With DFT-PBEsol, we obtain for Pt₄PdAu in P2/m a crystal density of 19.68 g cm⁻³, an average distance from each atom to its closest neighbor of 2.764 angstrom, a mean bond length at the Pd site for 12-fold coordination of 2.792 angstrom and a mean bond length at the Au site for 12-fold coordination of 2.792 angstrom.
Calculations on Ga4B3As7 in R3m with DFT-PBEsol yield a Debye characteristic temperature from elastic data of 411.1 K.
With MACE-MPA-0 (machine-learned potential), we obtain for Y₂ZnIn in P4/mmm (under uniaxial strain of +1.2% in the [001] direction) a frequency of the lowest Γ-point optical mode (negative values denote imaginary frequencies) of 89.28 cm-1.
With MACE-MPA-0+D3(BJ) (machine-learned potential), we obtain for ordered ScOI₀.₅Br₀.₅ in C2/m a ΔHf of -2.93 eV per atom.
With DFT-PBEsol, we obtain for BePbS2 in Pmc21 a frequency of the lowest Γ-point optical mode (negative values denote imaginary frequencies) of 37.29 cm-1, an average high-frequency dielectric constant of 7.297 and an isotropically averaged refractive index n(λ → ∞) of 2.701.
Calculations on Rb₃YCl₆ in R3̄ with DFT-r2SCAN yield a frequency of the lowest Γ-point optical mode (negative values denote imaginary frequencies) of 48.74 cm-1, an average high-frequency dielectric constant of 2.352, an isotropically averaged refractive index n(λ → ∞) of 1.534 and an optical birefringence (extraordinary minus ordinary) of 0.006.
With DD-PBE0, we obtain for ordered Mg₀.₂₅Cd₀.₂₅Zn₀.₅S in I4̄2m (ε = +1.5% along [110], all other strain components zero) a calculated smallest direct gap of 3.426 eV.
With DFT-PBEsol, we obtain for MgCu₅ in P6̄2m a bulk resistivity at room temperature of 3.6 uOhm cm.
Calculations on ordered Sn₀.₂₅Si₀.₇₅O₂ in Pmmm with DFT-PBEsol yield a static relative permittivity of 16.7.
Calculations on ZrIr₂ in Cmmm (constrained to the TiIr₂ lattice) with DFT-PBEsol (remark: without LO-TO splitting) yield a maximum zone-center phonon frequency (no LO-TO splitting) of 295 cm-1.
With DFT-HSE06, we obtain for Ba₃SSe₂ in Immm a calculated smallest direct gap of 3.130 eV.
With r²SCAN+rVV10, we obtain for Fe₅W₃ in R32 a DOS within ~0.2 eV of EF of 0.525 states/eV per atom, a spin polarization P close to the Fermi level of 24.81 % and a highest spin magnetic moment among all atomic sites of 2.378 μ_B.
Calculations on Cu2Lu2STe3 in C2 with DFT-r2SCAN yield a ΔHf of -1.04 eV per atom.
With MACE-MPA-0 (machine-learned potential), we obtain for ordered SrI₀.₅Br₁.₅ in P4̄m2 a bulk modulus B0 of 27 GPa.
Calculations on CaSnTeO₆ in P312 with DFT-r2SCAN (remark: without LO-TO splitting) yield a maximum zone-center phonon frequency (no LO-TO splitting) of 687 cm-1.
Calculations on CsBi₂F₇ in Cmmm (under 7.5 GPa) with DFT-r2SCAN yield a frequency of the lowest Γ-point optical mode (negative values denote imaginary frequencies) of -133.3 cm-1, an average high-frequency dielectric constant of 2.852 and an isotropically averaged refractive index n(λ → ∞) of 1.689.